Computed values

According to vdW-DF-cx, Sn6CuAu3Ni2(11-20) (P-31m, No. 162) (10.7 Å film) (remark: doubtful) has a density of states within about 0.2 eV of the Fermi level of 0.548 states/eV per atom.

According to mBEEF, a (10-10) surface slab of AlTaTi (about 8 Å thick, with In for the outermost Al) has a density of states within about 0.2 eV of the Fermi level of 0.844 states/eV per atom.

According to LDA, GaPdCaSr(110) (Amm2, No. 38) (10.7 Å film) has a density of states within about 0.2 eV of the Fermi level of 0.746 states/eV per atom.

At the r²SCAN level, CuTiB (Cmcm, No. 63) shows a density of states within about 0.2 eV of the Fermi level of 0.340 states/eV per atom.